Crystal & Case & Method & Remark & Thermochemical threshold at 0 K [eV] \\
\hline
the gas-phase dissociative electron attachment e⁻ + Ge(NH2)(dmamp) → Ge(dmamp) + NH2⁻ & dmamp: 1-dimethylamino-2-methyl-2-propoxo & r²SCAN-D4//ωB97X-D3(BJ) & not checked against measurements & 2.79 \\
gas-phase dissociative ionization e⁻ + InMe(Me-amd) → In(Me-amd)⁺ + CH3 + 2 e⁻ & Me-amd: N,N'-dimethylacetamidinato & CCSD(T)//ωB97X-D3(BJ) & not checked against measurements & 7.95 \\
gas-phase dissociative electron attachment e⁻ + HfF4(PMe3) → HfF3(PMe3)⁻ (as loosely held pieces) + F & - & B2GP-PLYP-D3(BJ)//ωB97X-D3(BJ) & not checked against measurements & 6.48 \\
the gas-phase dissociative electron attachment e⁻ + ZnEt2(OH2) → ZnEt(OH2) + C2H5⁻ & - & CCSD(T)//ωB97X-D3(BJ) & not checked against measurements & 3.25 \\
gas-phase ion-pair formation e⁻ + CrO2(OH)(OiPr) → CrO(OH)(OiPr)⁺ + O⁻ + e⁻ & - & B2GP-PLYP-D3(BJ)//ωB97X-D3(BJ) & not checked against measurements; the double hybrid and the other functionals disagree; spin-contaminated & 14.02 \\
gas-phase dissociative ionization e⁻ + TiCl3(hfac) → TiCl3⁺ + hfac + 2 e⁻ & hfac: hexafluoroacetylacetonato & B2GP-PLYP-D3(BJ)//ωB97X-D3(BJ) & not checked against measurements & 12.89 \\
gas-phase dissociative ionization e⁻ + InMe(NMe2)2 → InMe(NMe2) + NMe2⁺ (rearranged) + 2 e⁻ & - & B2GP-PLYP-D3(BJ)//ωB97X-D3(BJ) & not checked against measurements & 8.23 \\
gas-phase dissociative electron attachment e⁻ + MnCp(CO)2(PF3) → Mn(CO)2(PF3)⁻ + Cp & - & r²SCAN-D4//ωB97X-D3(BJ) & not checked against measurements; the double hybrid and the other functionals disagree; a ground state's spin is unsure & 3.05 \\